First-principles data

| Formula | Case | Method | Remark | Zn-F distance at the transition state (a bond that the reaction forms) [Å] | O-H distance at the transition state (a bond that the reaction forms) [Å] | F-H distance at the transition state (a bond that the reaction breaks) [Å] | O-In distance at the transition state (a bond that the reaction breaks) [Å] | O-Zn distance at the transition state (a bond that the reaction breaks) [Å] | Lower bound on the transition state's imaginary frequency [cm-1] |
|---|---|---|---|---|---|---|---|---|---|
| a-InGaZnO4 surface, OH coverage 6.9 nm⁻² | etch step *Zn + *OH + HF(g) → *Zn-F + H2O(g) (HF turning OH into H2O, with its F going to Zn), 1.16 nm² cell | r2SCAN+rVV10 | one patch of a glass that a learned potential made; the saddle covers only part of the step; the surface is metastable, as it has a lower form | 4.63 | 1.19 | 1.16 | 2.11 | 3.37 | 67 |